Computed values

Task: estimate the r2SCAN result for Ag2PtF6 (R-3) (+2.25% shear strain between [1-100] and [0001]).
Answer: theoretical min. direct gap 2.712 eV

Q: What does HISS give for CuGaSiSe4 (I-4)?
A: The theoretical band-gap energy is 3.11 eV.